Simulation summary

- bare (0001) surface of hexagonal La₂O₃, reaction LaCl3(PMe3)2* + 3 H* (on O) → La vacancy holding 3 H + LaCl3(PMe3)2(g) at a top La atom (originally bonded to 6 O), periodic surface cell, 1.20 nm² in area: ωB97M-V//r2SCAN+rVV10 (remark: not checked against measurements; a state may be metastable; the last uptake includes an O atom's return to its site) desorption energy of the etch product 4.41 eV
- Si–Si bond cleavage by water in the Si cluster model Si(SiH₃)₂(OH)-SiH₃ in the aqueous phase, pure water, 6 explicit water molecules added, via the associative pathway: ωB97M-V/C-PCM//B3LYP-D4 (remark: this method missed its lab check; the change with temperature is unreliable) log10 of the Eyring rate per bond in s⁻¹ (80 °C, in pure water) -4.0, log10 of the Eyring rate per bond in s⁻¹ (160 °C, in pure water) -2.8
- low-density amorphous InGaZnO₄ (5.53 g/cm³) containing one interstitial O₂ molecule, site next to a void, relaxing at q = 0 to triplet O₂ with no O–metal bonds, Fermi level at the CBM, referenced to gas-phase O₂: DD-PBE0 (remark: a learned potential made the glass; not checked against measurements, and a related check on crystals missed; without dispersion; one site in one model) formation energy (charge 0) 0.60 eV, formation energy (charge -1) -0.41 eV
- *Al(CH₃)₃F → *Al(CH₃)₃ + *F over Rh(111): harmonic transition-state theory on rev-vdW-DF2 (remark: this method missed its lab check on barriers; a bond is so stretched that an adsorbate may be little more than its pieces; a pose with a barely broken bond is lower; only an estimate, as no saddle converged) log10 of the forward rate constant in s⁻¹ (200 °C) 9.4, log10 of the forward rate constant in s⁻¹ (300 °C) 9.8, log10 of the forward rate constant in s⁻¹ (400 °C) 10.1
- monolayer NbOCl₂ (NbOI₂ type), at -2% strain along the halogen-bridged axis with the other axis held, relaxed from a polar start: r2SCAN+rVV10 (remark: not checked against measurements) 2D stress along the metal-oxygen chain axis (positive if tensile) -0.10 N/m, 2D stress along the halogen-bridged axis (positive if tensile) -1.54 N/m
- an O vacancy in a stack of amorphous SiO2 between TiN(001) electrodes with 1.7 more O per nm², 8.3 Å from the electrode's outer plane at interface 2, in the amorphous SiO2, at a site bonded to 2 Si, 8.6×10¹³ per cm²: LAK (remark: one site in one model) charge state at the electrode's Fermi level 0.00 e, number of Bader electrons that the electrode gains from the defect 0.00
- *SiH₃I → *SiH₂I + *H over Cu(111): harmonic transition-state theory on RPBE//rev-vdW-DF2 log10 of the backward rate constant in s⁻¹ (300 °C, per site at unit coverages) 6.6, log10 of the reaction probability per collision from the gas (300 °C) -6.5
- added zinc atom in amorphous SiO₂ with OH/Si = 1/6, net charge +1, Fermi energy at midgap, cell average over ground-state sites: r2SCAN+rVV10 on r2SCAN geometries (remark: not checked against measurements; the glass is a bond-switching model) solution energy (against bulk Zn) 1.56 eV, solution energy (against a free Zn atom) -0.13 eV
- gas-phase reaction In(CF3)Cl2 → InCl2 + CF3: PBE0-D3(BJ) In-C distance to the leaving ligand in the reactant 2.210 Å, total Wiberg-Mayer bond order to the leaving ligand 0.73, relaxed force constant of the bond that breaks 172 N/m, Bader charge on the leaving ligand in the reactant -0.39 e, electronic dissociation energy to unrelaxed fragments 233 kJ/mol
- polar dissociation of an isolated CCl₂I molecule to CClI⁺ and Cl⁻ by electron impact: B2GP-PLYP-D3(BJ)//ωB97X-D3(BJ) (remark: not checked against measurements) thermochemical threshold energy at 0 K 7.95 eV
- Y-substituted wurtzite Al₀.₇₅Sc₀.₂₅N (16.7% cation-site substitution), film orientation (0001), +2% biaxial strain, single quasi-random Al₂₈Sc₁₂Y₈N₄₈ supercell, mono-domain: LDA (remark: not checked against measurements) elastic constant C11 256 GPa, elastic constant C12 145 GPa, elastic constant C13 132 GPa, elastic constant C33 149 GPa, elastic constant C44 106 GPa
- amorphous In-Ga oxide (In:Ga = 1:1), O atom (bonded to 1 In and 2 Ga; 3.23 Å from the defect) at an O vacancy (charge 0; the missing O was bonded to 2 In and 1 Ga; nearest metals In at 1.8 Å, In at 2.3 Å, Ga at 3.0 Å, Ga at 3.1 Å and Ga at 3.3 Å): r2SCAN (remark: such values missed their lab check; a learned potential made the glass; the sign means little, as η is near 1) quadrupole coupling C_Q of ¹⁷O 4.64 MHz, field-gradient asymmetry η 0.93
- gas-phase reaction Ca(OtBu)2 → Ca(OH)(OtBu) + Me2C=CH2: PBE0-D3(BJ) magnitude of the transition state's imaginary frequency 1110 cm-1, C-H distance in the transition state (breaking bond) 1.636 Å, O-C distance in the transition state (breaking bond) 1.535 Å, O-H distance in the transition state (forming bond) 1.093 Å
- ZrNi₂Si₂ (space group No. 139): TASK (remark: not checked against measurements) Fermi surface area summed over both spins 31.4 Å⁻², mean Fermi velocity 5.97 ×10⁵ m/s, density of states at the Fermi level 0.479 states/(eV atom)
- non-crystalline In-Ga oxide of metal composition In:Ga = 3:1, O atom (bonded to 4 In; 3.00 Å from the defect) at interstitial H (charge +1; as a hydroxyl; nearest metals In at 2.5 Å, In at 2.7 Å, In at 2.7 Å, Ga at 2.8 Å and Ga at 2.9 Å): r2SCAN (remark: not checked against measurements; a learned potential made the glass; includes a lasting rearrangement of the glass; without the cell's charged background, about 0.2 eV higher per unit of positive charge; with the core hole its sign may differ) initial-state O 1s binding-energy shift (relative to its element's mean in the defect-free film) 0.03 eV, initial-state O 1s binding-energy shift (relative to the same atom without the defect) -0.21 eV
- Rh_4 on ML 1T-PtSe₂, lowest-lying isomer found, unreacted with the support: r2SCAN+rVV10 (remark: this method missed its lab check; rests on an intact structure that is metastable against reacting with the surface) binding energy per atom against isolated adatoms (positive if bound) 0.66 eV, energy to detach one atom as an isolated adatom 1.28 eV, energy per atom relative to the bulk metal 2.18 eV, binding energy per atom against free atoms (positive if bound) 3.60 eV, energy to split into adsorbed clusters of 2 and 2 atoms 1.74 eV
- gaseous CuCl(PH3): PBE0-D3(BJ) Cu-Cl distance (centre to ligand) 2.072 Å, Cu-P distance (centre to ligand) 2.129 Å, intrinsic atomic orbital charge on the central Cu 0.52 e, Bader charge on the central Cu 0.43 e
- atomic Si adsorbed on Si-terminated hexagonal MoSi2(10-11): optB88-vdW//rev-vdW-DF2 (remark: the same calculation in rev-vdW-DF2 missed its lab check) formation energy (against SiH4(g) and H2(g)) -0.45 eV
- a-Si₃N₄ with 4.3 NH₂/nm² and 4.3 NH/nm², reaction [C5H7O2]* + RuCpEt(CO)2 → [C5H7O2]Ru(C5H5)Et(CO)* + CO (RuCpEt(CO)2 = dicarbonyl(cyclopentadienyl)(ethyl)ruthenium) at a full inhibitor layer of acetylacetone (enol) (bound by Hacac + NH2* → C5H7O2* + NH3; 3.4 per nm²), less one molecule per cell,, 1.16 nm² of surface per supercell: optB88-vdW//r2SCAN+rVV10 (remark: not checked against measurements; its edge-sharing tetrahedra may be unusually reactive; one patch of a glass that a learned potential made; the slab has a lower form) reaction energy (from the separated reactants to the adsorbed products) 0.68 eV
- gas-phase oxidative-addition pathway from Pt(CH₃)₂(CO) + HCl to PtH(CH₃)₂Cl(CO): transition-state theory with Eckart tunneling on CCSD(T)//ωB97X-D3(BJ) (remark: the same calculation in ωB97M-V missed its lab check on rates; overstated, as the saddle lies below the reactants; may be far slower at low pressure; its basis overbinds saddles with such heavy atoms, so the barrier is probably too low) log10 of the rate constant in cm³ molecule⁻¹ s⁻¹ (100 °C, high-pressure limit) -12.8, log10 of the rate constant in cm³ molecule⁻¹ s⁻¹ (200 °C, high-pressure limit) -12.9, log10 of the rate constant in cm³ molecule⁻¹ s⁻¹ (300 °C, high-pressure limit) -12.9, log10 of the rate constant in cm³ molecule⁻¹ s⁻¹ (400 °C, high-pressure limit) -12.8
- gas-phase ion-pair formation e⁻ + AlMe2(dmae) → AlMe2⁻ + dmae⁺ (rearranged) + e⁻, dmae: 2-dimethylaminoethoxo: B2GP-PLYP-D3(BJ)//ωB97X-D3(BJ) (remark: not checked against measurements) thermochemical threshold energy at 0 K 9.90 eV
- amorphous In-Ga-Zn oxide (In:Ga:Zn = 4:2:3), O atom (neighbours Ga at 1.85 Å (which has 4 O), Zn at 2.09 Å (5 O), In at 2.11 Å (6 O), Ga at 2.32 Å (5 O)), defect-free, quenched sample 1, 1 eV broadening, energy scale calibrated to ZnO's measured peak: r2SCAN with half a core hole (remark: such values missed their lab check; a learned potential made the glass) onset of the O K-edge absorption (where the cross-section reaches 0.25 Mb) 532.18 eV, centroid of the O K-edge absorption (over 528 to 548 eV) 538.84 eV, peak energy of the O K-edge absorption (1st of 3 peaks) 533.9 eV, peak energy of the O K-edge absorption (2nd of 3 peaks) 537.0 eV, peak energy of the O K-edge absorption (3rd of 3 peaks) 540.8 eV
- bare Ru(0001), reaction HfCp(NMe2)3 → Hf(C5H5)(NMe2)2* + NMe2* (HfCp(NMe2)3 = (cyclopentadienyl)tris(dimethylamido)hafnium) at a full inhibitor layer of HCOOH (bound by HCOOH → CHO2* + ½ H2; 7.6 per nm²), less one molecule per cell,, 1.57 nm² cell: r2SCAN+rVV10 (remark: an unconfirmed saddle; the inhibitors move aside, over an unknown barrier) reacting Hf-N distance at the transition state 2.88 Å, reacting N-Ru distance at the transition state 3.12 Å
- pristine RuAl (110) facet, surface Ru atom (bonded to 6 Al and 4 Ru, and to 2 Cl of the adsorbate; 0.2 Å above the adsorbate-free surface's top heavy atom) beside reacted MoCl5 (split into Cl4Mo (on Al and Ru) and Cl (on Al and Ru)), θ = 1.00 nm⁻²: r2SCAN+rVV10 (remark: other products may be lower) shortest bond length Ru-Al 2.58 Å, longest bond length Ru-Al 2.70 Å, shortest bond length Ru-Ru 2.92 Å, longest bond length Ru-Ru 3.08 Å, shortest bond length Ru-Cl (to the adsorbate) 2.50 Å, longest bond length Ru-Cl (to the adsorbate) 2.77 Å